First-principles data

H/Si(100)-(2×1) at 1 ML coverage (one H on each dimerized Si), band of the O-C stretch of CH3 bonded to O (mixed with the Si-O stretch of O bonded to C and Si; 2 modes per cell) at the reacting site after the step Si-H* + SiPh(OMe)3 → Si-SiPh(OMe)2* + MeOH, cell area 1.2 nm² by rev-vdW-DF2 (remark: the product may have lower forms) → average interatomic distance in the bonds that stretch 1.429 Å
bare Ir(111), band of the Ir-O stretch of O bonded to Ir and Mo (mixed with the Mo-Cl stretch of Cl bonded to Ir and Mo; one mode per cell) at the reacting site after the step MoO2Cl2 → MoOCl2* + O*, 1.0 nm² cell by DFT (PBEsol) (remark: the product may have lower forms) → average interatomic distance in the bonds that stretch 2.129 Å
β-Si3N4(10-10) with 4.5 NH2 and 4.5 NH per nm², band of the symmetric C-H stretch of CH3 bonded to N (the higher in wavenumber of 2 such; 3 modes per cell) at the reacting site after the step N-H* + Hf(NMe2)4 → N-Hf(NMe2)3* + HNMe2, 1.3 nm² cell by rev-vdW-DF2 (remark: the product may have lower forms) → average interatomic distance in the bonds that stretch 1.112 Å
hydroxylated α-cristobalite SiO2(101) (single silanols, 4.9 OH/nm²), band of the O-H stretch of OH bonded to Zr (the 3rd highest in wavenumber of 3 such; one mode per cell) at the reacting site before the step Zr-O-H* + Hf(NMe2)4 → Zr-O-Hf(NMe2)3* + HNMe2 (earlier: ZrCl4 binds at O-H and loses Cl as HCl, then H2O replaces the grafted group's Cl with OH, releasing HCl (three times)), cell area 1.6 nm² by rev-vdW-DF2 → average interatomic distance in the bonds that stretch 0.973 Å
amorphous InGaZnO4 with 6.9 OH per nm², band of the O-H stretch of weakly hydrogen-bonded OH bonded to Ga (one mode per cell) at the reacting site before the step O-H* + Si(OEt)4 → O-Si(OEt)3* + EtOH, 1.2 nm² cell by r2SCAN+rVV10 (remark: one small patch, and a learned potential made the glass) → average interatomic distance in the bonds that stretch 0.969 Å, Cartesian harmonic force constant k coupling the two atoms along their bond 47.1 eV/Å², H···O hydrogen-bond length 2.21 Å
hydroxylated α-Al2O3(0001), with 15.3 bridging OH per nm², band of the antisymmetric C-H stretch of CH3 bonded to C (2 modes per cell) at the reacting site after the step O-H* + Ru(EtCp)2 → O-Ru(EtCp)* + EtCpH, 1.4 nm² cell by r2SCAN+rVV10 (remark: the product may have lower forms) → average interatomic distance in the bonds that stretch 1.094 Å, Cartesian harmonic force constant k coupling the two atoms along their bond 29.6 eV/Å²
bare (111)-oriented Rh, band of the antisymmetric Rh-C stretch of C bonded to O and three Rh (mixed with the skeletal bend at C bonded to O and three Rh; skeletal bend at Rh bonded to C and 9 Rh; 2 modes per cell) at the reacting site after the step CoCp(CO)2 → Co(C5H5)(CO)* + CO*, cell area 1.0 nm² by r2SCAN+rVV10 (remark: the product may have lower forms) → average interatomic distance in the bonds that stretch 2.065 Å, Cartesian harmonic force constant k coupling the two atoms along their bond 2.8 eV/Å², contrib. of named motion to band 54 %
hydroxylated (001) surface of monoclinic HfO2 with 7.6 bridging OH groups per nm², band of the O-H stretch of OH bonded to two Hf (one mode per cell) at the reacting site before the step O-H* + O-HfCl3* → (O)2HfCl2* + HCl (earlier: HfCl4 binds at O-H and loses Cl as HCl; one surface proton had also moved), cell area 1.1 nm² by rev-vdW-DF2 → average interatomic distance in the bonds that stretch 0.971 Å